Computed values

| Formula | Symmetry | System | Functional | E_vac − EF [eV] |
|---|---|---|---|---|
| Au2Sn | P-3m1 | (02-21) surface | r2SCAN+rVV10 | 4.58 |